At the r²SCAN level, RbLiTeO4 [No. 82] shows an n-type DOS effective mass of 0.71 m₀, a conduction-band effective DOS at 300 K of 1.5e+19 cm⁻³, an energy separation to the next conduction band of 4.25 eV, an effective hole mass of 11 m₀, a DOS effective mass m*_DOS (holes) of 16 m₀ and a 300 K effective density of valence-band states N_V of 1.6e+21 cm⁻³. According to r²SCAN+rVV10, RbRaVS4 [No. 11] has an n-type DOS effective mass of 3.4 m₀, a conduction-band effective DOS at 300 K of 1.6e+20 cm⁻³, an energy separation to the next conduction band of 0.09 eV, an effective hole mass of 1.7 m₀, a DOS effective mass m*_DOS (holes) of 3.7 m₀ and a 300 K effective density of valence-band states N_V of 1.8e+20 cm⁻³. According to r²SCAN+rVV10, Ag3VSe4 [Pmn21] has an n-type DOS effective mass of 5.6 m₀, a conduction-band effective DOS at 300 K of 3.3e+20 cm⁻³, an energy separation to the next conduction band of 0.00 eV, an effective hole mass of 0.63 m₀, a DOS effective mass m*_DOS (holes) of 0.66 m₀ and a 300 K effective density of valence-band states N_V of 1.3e+19 cm⁻³. According to r²SCAN, K4PaNb3O12 [No. 229] has an n-type DOS effective mass of 2.6 m₀, a conduction-band effective DOS at 300 K of 1e+20 cm⁻³, an energy separation to the next conduction band of 0.00 eV, an effective hole mass of 3.4 m₀, a DOS effective mass m*_DOS (holes) of 11 m₀ and a 300 K effective density of valence-band states N_V of 9.3e+20 cm⁻³. At the r²SCAN+rVV10 level, BaHgS2 [Pmc21] shows an n-type DOS effective mass of 0.42 m₀, a conduction-band effective DOS at 300 K of 6.9e+18 cm⁻³, an energy separation to the next conduction band of 0.48 eV, an effective hole mass of 2.0 m₀, a DOS effective mass m*_DOS (holes) of 2.3 m₀ and a 300 K effective density of valence-band states N_V of 9e+19 cm⁻³. According to r²SCAN+rVV10, C12H11NO2S [P-1] has an n-type DOS effective mass of 4.3 m₀, a conduction-band effective DOS at 300 K of 2.3e+20 cm⁻³, an energy separation to the next conduction band of 0.14 eV, an effective hole mass of 5.6 m₀, a DOS effective mass m*_DOS (holes) of 5.4 m₀ and a 300 K effective density of valence-band states N_V of 3.1e+20 cm⁻³. At the r²SCAN level, Zr2Rh2BiSb [No. 6] shows an n-type DOS effective mass of 3.6 m₀, a conduction-band effective DOS at 300 K of 1.7e+20 cm⁻³, an energy separation to the next conduction band of 0.00 eV, an effective hole mass of 0.57 m₀, a DOS effective mass m*_DOS (holes) of 1.5 m₀ and a 300 K effective density of valence-band states N_V of 4.8e+19 cm⁻³. According to r²SCAN+rVV10, C14H14N2O2S [P-1] has an n-type DOS effective mass of 3.8 m₀, a conduction-band effective DOS at 300 K of 1.9e+20 cm⁻³, an energy separation to the next conduction band of 0.10 eV, an effective hole mass of 8.9 m₀, a DOS effective mass m*_DOS (holes) of 11 m₀ and a 300 K effective density of valence-band states N_V of 9e+20 cm⁻³. According to r²SCAN, Cu3(PO4)F3 [R3] has an n-type DOS effective mass of 4.5 m₀, a conduction-band effective DOS at 300 K of 2.4e+20 cm⁻³, a separation between the lowest conduction band and the next one of the same spin of 0.11 eV, an effective hole mass of 21 m₀, a DOS effective mass m*_DOS (holes) of 25 m₀ and a 300 K effective density of valence-band states N_V of 3.1e+21 cm⁻³. At the r²SCAN level, Rb3Ag2CaF9 [P-3m1] shows an n-type DOS effective mass of 5.9 m₀, a conduction-band effective DOS at 300 K of 3.6e+20 cm⁻³, a separation between the lowest conduction band and the next one of the same spin of 0.02 eV, an effective hole mass of 2.6 m₀, a DOS effective mass m*_DOS (holes) of 5.1 m₀ and a 300 K effective density of valence-band states N_V of 2.9e+20 cm⁻³. According to r²SCAN+rVV10, C6H26As2Mn3N8S6 [P-1] has an n-type DOS effective mass of 2.1 m₀, a conduction-band effective DOS at 300 K of 7.5e+19 cm⁻³, a separation between the lowest conduction band and the next one of the same spin of 0.26 eV, a separation between E_c↑ and E_c↓ of 0.02 eV, an effective hole mass of 3.3 m₀ and a DOS effective mass m*_DOS (holes) of 2.1 m₀. According to r²SCAN, BaCuAsS3 [No. 55] has an n-type DOS effective mass of 0.93 m₀, a conduction-band effective DOS at 300 K of 2.2e+19 cm⁻³, an energy separation to the next conduction band of 0.00 eV, an effective hole mass of 2.5 m₀, a DOS effective mass m*_DOS (holes) of 4.2 m₀ and a 300 K effective density of valence-band states N_V of 2.2e+20 cm⁻³.